Calculated properties

formula	space group	case	theory	remark	result	measured
ordered Mg0.2Cd0.8O	I-4	-	PBEsol0+SOC	-	C33 135.1 GPa; C44 41.90 GPa; polycrystalline Poisson's ratio ν (Hill average) 0.403; polycrystalline P-wave velocity 4.941 km/s; polycrystalline transverse sound velocity 1.989 km/s; Debye temperature from elastic constants 273.1 K	-
LaIrH6	R-3m	-2.4% biaxial strain in the (11-20) plane	HSE06 hybrid DFT	-	calculated bandgap energy 3.30 eV	-
K2LiTlCl6	Fm-3m	-	r2SCAN meta-GGA	-	mean atomic volume 26.6 Å³ per atom	-
HfPdSi	C2/m	-	SOGGA	-	formation energy -0.99 eV per atom	-
Cu2CdGeTe4	I-42m	-	r2SCAN meta-GGA	without LO-TO splitting	highest phonon wavenumber at q = 0 (without LO–TO splitting) 222 cm⁻¹	-
ordered MnIn0.5Ga0.5	P4/mmm	-	DFT (PBEsol)	-	wavenumber of the lowest-lying optical phonon at the Brillouin zone centre (negative if imaginary) 105.6 cm⁻¹	-
RbTl2InBr4	P2/m	-	r2SCAN+SOC	-	calculated E_g (direct) 2.126 eV	-
AuSn2	R-3m	+2.25% shear strain between [11-20] and [0001]	SOGGA	-	D(E) averaged from about 0.2 eV below to about 0.2 eV above E_F 0.489 states/eV per atom; average v_F 9.605 10⁵ m/s; strain energy per atom 0.595 meV atom⁻¹; σ_shear 0.284 GPa	-
Pd5Zn	P-62m	-	DFT (PBEsol)	-	resistivity–mean free path product in the basal plane 10.63 10⁻¹⁶ Ω m²; bulk resistivity × MFP, c direction 17.76 10⁻¹⁶ Ω m²; polycrystalline Poisson's ratio ν (Hill average) 0.374; polycrystalline P-wave velocity 4.745 km/s; polycrystalline transverse sound velocity 2.126 km/s; Debye temperature from elastic constants 293.7 K	-
body-centered tetragonal indium metal	-	uniaxially strained by -0.8% along [110]	DFT (PBEsol)	-	e-ph coupling constant 0.855; 300 K electron mean free path 10.14 nm	unstrained In (fct, I4/mmm): electron–phonon coupling constant 0.834 (tunnelling spectroscopy)
LiSc2NbO6	R3	-	r2SCAN meta-GGA	-	C33 165.2 GPa; C44 58.34 GPa; polycrystalline Poisson's ratio ν (Hill average) 0.259; polycrystalline P-wave velocity 7.005 km/s; polycrystalline transverse sound velocity 3.996 km/s; Debye temperature from elastic constants 585.1 K	-
NbPt4	I4/m	-	r2SCAN meta-GGA	without LO-TO splitting	highest phonon wavenumber at q = 0 (without LO–TO splitting) 171 cm⁻¹	-
NbMo2W	P4/mmm	-	TM	-	calculated bandgap energy 0.00 eV	-
Y2PtO2	I4/mmm	-	HSE06 hybrid DFT	doubtful	D(E) averaged from about 0.2 eV below to about 0.2 eV above E_F 0.051 states/eV per atom	-
wurtzite gallium mononitride	-	-	PBEsol+D3(BJ)	-	calculated E_g (direct) 1.899 eV	band gap 3.39 eV (300 K)
ordered In0.6Ga0.2Al0.2As	R3m	-	GFN1-xTB (tight binding)	-	mean atomic volume 25.4 Å³ per atom	-
TiGe	P4/mmm	-	r2SCAN meta-GGA	-	D(E) averaged from about 0.2 eV below to about 0.2 eV above E_F 0.517 states/eV per atom; average v_F 4.064 10⁵ m/s	-
NiCuTe	F-43m	-	DFT (PBEsol)	-	formation energy -0.09 eV per atom	-
CaY2Au3	P4/mmm	-	rSCAN	-	D(E) averaged from about 0.2 eV below to about 0.2 eV above E_F 0.644 states/eV per atom	-
disodium tetrachloromercurate (Na2HgCl4)	Cmmm	-	DFT-LDA	-	direction-averaged optical dielectric constant 3.170; n_∞ (orientational average) 1.781	-
Li6YLuSb4	C2/m	-	HISS	-	calculated bandgap energy 0.37 eV	-
anti-CdI2-type ditantalum carbide	-	+1.6% equibiaxial strain in (11-20)	HSE06 hybrid DFT	without LO-TO splitting	highest phonon wavenumber at q = 0 (without LO–TO splitting) 681 cm⁻¹	-
Ti2ZnN MAX phase	-	uniaxially strained by +1.2% along [1-100]	DFT (PBEsol)	-	mean atomic volume 12.8 Å³ per atom	-
FeNi5	Cmmm	-	PBEsol+DMFT	-	maximum long-time d-shell magnetic moment in the paramagnetic phase 2.533 Bohr magnetons; maximum equal-time d-shell moment 2.756 Bohr magnetons	-
Sr3SSe2	Immm	-	r2SCAN meta-GGA	-	mean atomic volume 29.8 Å³ per atom	-
NaTlI2	R3m	-	r2SCAN meta-GGA	-	formation energy -1.18 eV per atom	-
Sc2Al2GeO8	C2/m	-	DFT-LDA	-	hole conductivity effective mass (directional harmonic mean) 1.681 m₀	-
Ni4SnSiO8	F-43m	at 8 GPa	LDA+U	-	magnetic moment per atom 0.57 μB per atom	-
C11b Zr2Pd	-	+4.5% [110]/[001] shear strain	HSE06 hybrid DFT	-	D(E) averaged from about 0.2 eV below to about 0.2 eV above E_F 0.525 states/eV per atom; average v_F 5.583 10⁵ m/s; strain energy per atom 8.236 meV atom⁻¹; σ_shear 2.978 GPa	-
CuPt-ordered InP0.5As0.5	-	-	DFT (PBEsol)	without LO-TO splitting	highest phonon wavenumber at q = 0 (without LO–TO splitting) 301 cm⁻¹	-
half-Heusler NbIrSn	-	-	DFT-LDA	-	shear modulus (VRH average) 77.44 GPa; Young's modulus E in the Hill approximation 205.7 GPa; C11 294.4 GPa; C12 151.7 GPa; C44 81.79 GPa	-
CaMg5Se6	C2/m	-	r2SCAN meta-GGA	-	electron effective mass 0.36 m₀	-